Simulation summary

r²SCAN+rVV10 predicts that Rb₂PdVS₄ in Fddd has a density of states at the Fermi level of 0.40 per eV per atom.
r2SCAN gives Sr₂IrSn₆ in Amm2 a density of states at the Fermi level of 0.50 per eV per atom.
r2SCAN gives Pd3Bi in P63/mmc a density of states at the Fermi level of 0.68 per eV per atom.
r2SCAN gives CrFeRh₁₄ in P4/mmm a density of states at the Fermi level of 1.12 per eV per atom.
r2SCAN gives Ti₃RhAl₂N in Fd3̄m a density of states at the Fermi level of 0.55 per eV per atom.
r²SCAN+rVV10 predicts that Ba₃Au₄Sb₄ in Immm has a density of states at the Fermi level of 0.30 per eV per atom.
r²SCAN+rVV10 predicts that CaBiAuSe3 in P21/m has a density of states at the Fermi level of 0.061 per eV per atom.
r2SCAN predicts that NaCePd2In4 in Amm2 has a density of states at the Fermi level of 0.40 per eV per atom.
r2SCAN predicts that FeRh₁₄Cu in Amm2 has a density of states at the Fermi level of 1.26 per eV per atom.
r2SCAN predicts that ScMg2In4 in Cmmm has a density of states at the Fermi level of 0.38 per eV per atom.
r2SCAN gives TaMn₃Ni₁₂ in P4/mmm a density of states at the Fermi level of 0.55 per eV per atom.
r2SCAN predicts that Zr2AlB2 in Cmmm has a density of states at the Fermi level of 0.25 per eV per atom.